Calculated properties

| compound | case | theory | remark | out-of-plane IR intensity per cell [km/mol] |
|---|---|---|---|---|
| α-cristobalite SiO2(101) with 4.9 single silanols per nm² | band of the O-H stretch of weakly hydrogen-bonded OH bonded to Si (2 modes per cell) at the reacting site before the step O-H* + HfCl4 → O-HfCl3* + HCl, 1.6 nm² cell | PBEsol | not checked against measurements | 29 |